SiSSe (Ima2), (010) plane strained biaxially by -1%; r2SCAN+D3(BJ); energy relative to the unstrained cell 0.894 meV/atom; mean in-plane stress, positive in tension -0.542 GPa
Cs2SN2 (R-3m); PBEsol; elastic Debye temperature 174.3 K
InSbO$_4$ (C2/m); SevenNet-l3i5 (machine-learned potential); volume 14.7 Å³ per atom
TiIrCoIn (F-43m); OFR2; formation energy -0.47 eV per atom
MgAl2O4 spinel (Fd-3m); DD-RSH-CAM; calculated smallest direct gap 9.452 eV
Co$_2$NiSi$_6$ (P-3m1); PBEsol; density of states within about 0.2 eV of the Fermi level 0.222 states/eV per atom
GeSi$_5$N$_8$ (F-43m), -0.8% [111] uniaxial strain; GFN1-xTB (tight binding); volume 9.2 Å³ per atom
Ag$_2$AlBS$_4$ (I-4), (001) plane strained biaxially by -0.75%; r²SCAN; lattice constant a 5.548 Å; lattice constant c 9.649 Å; density 4.269 g/cm³; mean distance to the nearest neighbour 2.133 Å; shortest distance from Al to its first shell of neighbours 2.263 Å; longest distance from Al to its first shell of neighbours 2.263 Å
Al$_2$BPAs$_2$ (P3m1), under 3 GPa pressure; LDA; calculated band gap 0.47 eV
MgZnC2N4 (R-3m), 1 + 1 superlattice; PET-OMAD-S (machine-learned potential); shear modulus (Hill average) 23.80 GPa; Young's modulus (Hill average) 66.64 GPa; elastic constant C11 148.5 GPa; elastic constant C12 60.73 GPa; elastic constant C13 73.11 GPa; elastic constant C33 378.1 GPa
P$_2$Te$_3$ (C2/m); HSE06+D3(BJ); volume 23.8 Å³ per atom
CsCdAs (P4/nmm); PET-MAD-S 1.6 (machine-learned potential); shear modulus (Hill average) 13.29 GPa; Young's modulus (Hill average) 32.62 GPa; elastic constant C11 46.72 GPa; elastic constant C12 7.24 GPa; elastic constant C13 12.67 GPa; elastic constant C33 25.35 GPa